LiFeF6 [No. 149] by PBEsol+U => largest spin moment on one atom 2.688 μB